formula & symmetry & case & theory & remark & result \\
\hline
O$_{3}$SbTl & R-3, rhombohedral & neutral Sb interstitial, 30-site supercell, all Δμ = 0 relative to the elemental phases & GGA-PBEsol & - & defect formation energy 2.5 eV \\
SnGeO4 & Cmmm & - & DFT-LDA & - & calculated widest gap in the density of states around E$_{F}$ 1.073 eV; calculated E$_{LUMO}$ − E$_{HOMO}$ 1.073 eV \\
BaIn$_{6}$Pt$_{4}$ & P-6m2, hexagonal & Ga-for-In substitution (12-fold site), 1 out of 18 & HISS & - & DOS within ~0.4 eV of E$_{F}$ 0.264 states/eV per atom \\
Ba$_{2}$Li$_{2}$S$_{5}$Zr & C2/m, monoclinic & (010) face, 8.0 Å thick layer & GGA-PBEsol & - & surface energy γ 0.6 J/m² \\
RuB (ruthenium monoboride) & I4$_{1}$md, tetragonal & (110) face, 6.0 Å thick layer & PET-MAD-S 1.6 (machine-learned potential) & - & surface energy γ 3.1 J/m² \\
In$_{4}$MgNi$_{2}$ & R-3m, rhombohedral & - & HSE & doubtful: it includes the strain energy of another functional's geometry & formation energy from the elements -0.1 eV/atom \\
Ta5W4Al & P4/mmm & (110) surface, 6.9 Å film & GGA-PBEsol & doubtful & DOS within ~0.2 eV of E$_{F}$ 0.927 states/eV per atom \\
Cs$_{2}$Hg$_{2}$SnTe$_{4}$ & C2/m, monoclinic & (100) face, 8.1 Å thick layer & HSE & - & conduction band minimum below the vacuum level 3.1 eV \\